Simulation summary

With r²SCAN, we obtain for monoclinic ZrO2 (#14) a −ΔE_rxn with H2O(s) of 0.00 eV per molecule. With r²SCAN, we obtain for BeTiO3 (#161) (remark: the crystal is unstable) a −ΔE_rxn with H2O(s) of 0.75 eV per molecule.